DFT results

Y₂SeO₅ (space group No. 39) by HSE06+D3(BJ) (remark: without LO-TO splitting) → highest zone-center phonon 869 cm-1
Y₂SrF₈ (space group No. 12), -1% uniaxial strain along [001] by PBEsol (remark: without LO-TO splitting) → highest zone-center phonon 452 cm-1
LuCo2Ge2 (space group I4/mmm), -1.5% uniaxial strain along [001] by PBEsol (remark: without LO-TO splitting) → highest zone-center phonon 320 cm-1
Ag2SnSe3 (space group Imm2) by rev-vdW-DF2 (remark: without LO-TO splitting) → highest zone-center phonon 215 cm-1
SiSn (space group P3m1) by PET-OMat-S (machine-learned potential) (remark: without LO-TO splitting) → highest zone-center phonon 336 cm-1
MoVS2Se2 (space group P3m1) by r2SCAN+D3(BJ) (remark: without LO-TO splitting) → highest zone-center phonon 439 cm-1
Ga₄In₂AsP₃Sb₂ (space group No. 5), on the lattice of In2Al4AsP3Sb2 by r²SCAN (remark: without LO-TO splitting) → highest zone-center phonon 330 cm-1
GaZn₂PtSr (space group No. 44) by HSE06 (remark: without LO-TO splitting) → highest zone-center phonon 184 cm-1
NiRhSc₂ (space group No. 123) by HISS (remark: without LO-TO splitting) → highest zone-center phonon 329 cm-1
B2 CoFe (space group Pm-3m), -2.4% biaxial strain in the (110) plane by HISS (remark: without LO-TO splitting) → highest zone-center phonon 322 cm-1
LN-type zinc tin trioxide, +1.5% uniaxial strain along [0001] by PBEsol (remark: without LO-TO splitting) → highest zone-center phonon 663 cm-1
AlZr₂ (space group No. 140) by HSE06 (remark: without LO-TO splitting) → highest zone-center phonon 363 cm-1